Calculated properties

compound; space group; system; method; remark; result
bcc Mo(110)/Cl (7.1 atoms/nm²)/bcc Mo(110) interface; -; bottom-to-top order, close-packed directions parallel; PBEsol + Landauer transport; "the same calculation in r2SCAN missed its lab check on sharp joins of pure metals; an idealized interface"; "areal resistance 1.11 fΩ m²; average reflection probability R 56.9 %; Landauer conductance divided by cross-sectional area 0.5142 ×10¹⁵ S/m²"
a regular Si-O bond near the interface of HfO2/SiO2 on Si0.75Ge0.25(001) strained to Si; -; 0.5 Å into the amorphous SiO2 from interface 1, the upper (001) face of Si0.75Ge0.25 against SiO2, total charge 0, reaction: Si-O + H2O → Si-OH + H-O; r2SCAN+rVV10 + transition-state theory with a kT/h prefactor; "one path at one site in one model; not checked against measurements"; "log10 of the ZPE-corrected forward rate constant in s⁻¹ at 125 °C -19.5; log10 of the ZPE-corrected forward rate constant in s⁻¹ at 400 °C -6.1"
Ta atom occupying an W site in amorphous W2N; -; averaged over the different sites; PBEsol on r2SCAN geometries; "not checked against measurements; a learned potential made the glass"; substitutional formation energy referenced to bulk Ta and bulk W -0.58 eV
TiNiAs; Pnma, No. 62; at the r2SCAN equilibrium geometry, lattice constants ordered b < a < c; LAK + Boltzmann transport with a constant relaxation time; "the same calculation in r2SCAN missed its lab check on Hall coefficients for a constant mean free path; a component's sign depends on the scattering that is assumed"; "ordinary Hall coefficient R0 at 295 K in a weak field parallel to a (negative for electron-like carriers) 1.71 ×10⁻¹⁰ m³/C; weak-field ordinary Hall coefficient at 295 K with the magnetic field along the b axis 1.15 ×10⁻¹⁰ m³/C; low-field ordinary Hall coefficient RH at 295 K for B ∥ c 4.58 ×10⁻¹⁰ m³/C; ordinary ⟨RH⟩ (295 K, B → 0, orientation average) 2.48 ×10⁻¹⁰ m³/C"
the reaction Ti(N(CH3)2)* + H* → Ti* + HN(CH3)2* on Si-terminated TiSi(210) (axes b < c < a); -; -; r2SCAN+rVV10//rev-vdW-DF2; this method puts whole depositions too far uphill; ΔEr (each adsorbed species calculated separately) 0.51 eV
gaseous Mo(OEt)4; -; -; ωB97M-V//PBE0-D3(BJ); -; energy of the BS singlet above the triplet 20.6 kJ/mol
w-ZnO; -; (0001) film, equibiaxial strain -2%, lowest known unconstrained path from this search for polarization switching in 48 f.u.; r2SCAN+rVV10; not checked against measurements; ferroelectric switching energy barrier 80.5 meV per formula unit
hexagonal germanium dioxide; -; substitutional N impurity at the O site (N(O)), charge 0, spin 1/2, about C1 symmetry, nucleus: O with 2 Ge at 1.74 to 1.75 Å, 3.29 Å from the atom with the most spin; PBEsol on HSE06 geometries; -; "Fermi contact hyperfine coupling a_iso of ¹⁷O -3.02 MHz; A_dip(¹⁷O) (A∥ = A_iso + 2A_dip) -1.27 MHz; ¹⁷O quadrupolar coupling constant CQ -7.29 MHz; Voronoi spin population of the atom 0.008 electrons"